First-principles data

According to r2SCAN meta-GGA, the (100) surface of Ga2STe2 (space group Imm2) (8.2 Å film) has a surface energy σ of 0.34 J/m².
According to MACE-MPA-0 (machine-learned potential), the Ti5Co7(10-10) surface (space group P-3m1) (film thickness 4.1 Å) has a surface energy σ of 2.26 J/m².
According to DFT (PBEsol), the (100) surface of Mg2Cd2ZnS5 (space group Imm2) (4.0 Å film) has a surface energy σ of 0.45 J/m².
According to PET-MAD-S 1.6 (machine-learned potential), the (100) surface of V10Mo (space group C2/m) (5.3 Å film) has a surface energy σ of 2.98 J/m².
At the CHGNet 0.3.0 (machine-learned potential) level, the hexagonal Gd2O2S(11-20) surface (film thickness 3.8 Å) shows a surface energy σ of 0.77 J/m².
According to r2SCAN meta-GGA, the (110) surface of ScAuCuGa (space group F-43m) (11.2 Å film) has a surface energy σ of 1.23 J/m².
At the PET-OMAD-S (machine-learned potential) level, the Zr2V3Ru(10-10) surface (space group P63/mmc) (film thickness 13.6 Å) shows a surface energy σ of 2.19 J/m².
At the r2SCAN meta-GGA level, the In2GaAlS6(110) surface (space group C2/c) (film thickness 8.3 Å) shows a surface energy σ of 0.48 J/m².
At the DFT-LDA level, the VNi2Ga(110) surface (space group P4/mmm) (film thickness 5.6 Å) (remark: doubtful: it includes the strain energy of another functional's geometry) shows a surface energy σ of 2.35 J/m².
At the DFT (PBEsol) level, the LaBiTe(100) surface (space group Pnma) (film thickness 12.0 Å) shows a surface energy σ of 1.00 J/m².
According to r2SCAN meta-GGA, the CuAlSe2(101) surface (space group P42/m) (film thickness 12.5 Å) has a surface energy σ of 0.39 J/m².
At the r2SCAN meta-GGA level, the (001) surface of marcasite-type NiSe2 (space group Pnnm) (5.4 Å film) shows a surface energy σ of 0.46 J/m².